Computed values

| Crystal | Space group | System | Theory | Remark | Result |
|---|---|---|---|---|---|
| hexagonal Cu1 Rh1 | No. 187 | (11-20) surface plane, 5.3 Å thick film | LDA | doubtful | spin polarisation near the Fermi level -11.01 %; largest spin moment on one atom 0.572 μB |
| orthorhombic Co1 Rh1 | No. 38 | (010) surface plane, 3.7 Å thick film | PBEsol | - | spin polarisation near the Fermi level -29.41 %; largest spin moment on one atom 1.940 μB |
| L10 NiFe | - | (110) surface plane, 7.0 Å thick film | PBE | doubtful | spin polarisation near the Fermi level -65.61 % |
| rhombohedral Co1 Fe4 | No. 166 | Mn-on-Co substitution, x_Mn = 25% | PBE | - | spin polarisation near the Fermi level 13.17 %; net spin moment of the cell 44.23 μB; largest spin moment on one atom 2.527 μB |
| trigonal Mo1 Se1 Te3 V1 | No. 156 | Br-on-Te substitution (site 1 of 3), substitution level 1/12 | LDA | - | spin polarisation near the Fermi level -16.52 %; net spin moment of the cell 2.377 μB; largest spin moment on one atom 0.749 μB |
| half-Heusler NiMnSb | F-43m | (110) surface, 10.4 Å film | PBE | doubtful: the average over energy may be far from the value at the Fermi level itself, and can even change the other way | spin polarisation near the Fermi level 70.97 % |
| tetragonal Cr2 Cu1 Se4 | No. 141 | Al-on-Cu substitution, substitution level 1/4 | PBEsol | - | spin polarisation near the Fermi level 72.36 %; net spin moment of the cell 22.1 μB; largest spin moment on one atom 2.853 μB |
| monoclinic Pt1 S8 Sn2 V1 | No. 3 | 2D form, 1 ML | vdW-DF2 | - | spin polarisation near the Fermi level 99.76 %; largest spin moment on one atom 1.036 μB |
| rhombohedral Fe1 Pd1 | No. 166 | (11-20) surface plane, 5.4 Å thick film | PBE | doubtful | spin polarisation near the Fermi level -67.31 % |
| alpha-NaFeO2 | No. 166 | (11-20) surface plane, 6.1 Å thick film | PBE | not the ground state | spin polarisation near the Fermi level -100 %; largest spin moment on one atom 2.316 μB |
| Heusler MnCo2Si | - | Ge-on-Si substitution, substitution level 1/8 | PBEsol | doubtful: the average over energy may be far from the value at the Fermi level itself, and can even change the other way | spin polarisation near the Fermi level 57.61 % |
| tetragonal As2 Ba2 Mn3 O2 | No. 119 | Te-on-As substitution, substitution level 1/8 | r2SCAN | doubtful: the average over energy may be far from the value at the Fermi level itself, and can even change the other way | spin polarisation near the Fermi level -22.85 % |
| In | - | slab model of the (001) surface, thickness of about 12 Å, with substitution of the outermost In by Fe | PBEsol | - | spin polarisation near the Fermi level -59.50 %; largest spin moment on one atom 2.301 μB |
| MnS2 | Fd-3m | Cr substituting for Mn, 25% Cr | MS2 | doubtful: the average over energy may be far from the value at the Fermi level itself, and can even change the other way | spin polarisation near the Fermi level 55.45 % |
| hexagonal Bi1 Mn1 | No. 194 | (10-10) surface plane, 11.0 Å thick film | PBEsol | doubtful | spin polarisation near the Fermi level -1.17 % |
| fct FePt | - | (110) surface plane, 5.7 Å thick film | LDA | doubtful | spin polarisation near the Fermi level -39.30 % |
| Li3Cu2O4 | C2/m | - | PBE | doubtful | spin polarisation near the Fermi level 56.62 % |
| Fe2CoAu | Pmmm | (110) surface, 4.3 Å film | PBE | doubtful | spin polarisation near the Fermi level -68.61 % |
| Bi2Se | P-3m1 | Mo substituting for Bi (site 2 of 4), 12.5% Mo | PBEsol | doubtful | spin polarisation near the Fermi level 15.66 % |
| tetragonal Co1 Fe2 Pd1 | No. 123 | (110) surface plane, 7.6 Å thick film | PBEsol | doubtful | spin polarisation near the Fermi level -54.41 % |